First-principles data

NbAsO5 [P4/nmm], Mo substituting for As, 1 in 4; r2SCAN (remark: doubtful); lattice constant a: 6.770 Å; lattice constant c: 4.057 Å
GeSi$_{5}$ [P$\bar{1}$], Sn-for-Ge substitution (SnGe), site fraction 1/4; PET-MAD-S 1.6 (machine-learned potential); substitution energy: 0.64 eV
Cu$_{2}$Ni (001) [I4/mmm], thickness t = 5.3 Å; PBE; calculated band gap: 0.00 eV
GaInPAs (11$\bar{2}$0) [R3m], thickness t = 10.3 Å; SCAN; ionization energy: 5.23 eV
TiSSe [P3m1], Br-for-Se substitution (BrSe) (site 3 of 3), site fraction 1/12; PBE+D3(BJ); lattice constant a: 3.421 Å; lattice constant c: 17.32 Å; mean distance from the doped site to its 3 nearest neighbours: 2.626 Å; change in volume per atom: 1.081 %
t-tellurium, neutral interstitial H (H$_{i}$), 27 atoms per supercell; PBE; largest shift of a host atom: 0.477 Å
IrTe2 [C2/m]; AM05; density of states within about 0.4 eV of the Fermi level: 0.280 states/eV per atom
Zn2SSe [Pmc21]; PBE+D3(BJ) (remark: doubtful: it includes the strain energy of another functional's geometry); formation energy: -0.78 eV/atom
alpha-Sr2VO4 [I4/mmm], (001) surface, 18.8 Å film; HSE06; largest spin moment on one atom: 0.812 μB
SnSiGeO$_{6}$ [P1]; PBEsol (remark: doubtful); hole mass (harmonic mean over directions): 3.876 m_e
MoWTaN$_{3}$ [R3], neutral Ta on the Mo site (TaMo), 24 atoms per supercell; r2SCAN; mean outward shift of the defect site's first shell of neighbours: -0.022 Å; largest shift of a host atom: 0.029 Å
CdPbCs$_{2}$Br$_{5}$Cl [Pmmm]; SevenNet-0 (machine-learned potential) (remark: doubtful: the cell and its end members may not have kept one structure); energy of mixing from Cs2PbCdBr6 and Cs2PbCdCl6 in the P4/mmm structure: 10.37 meV/atom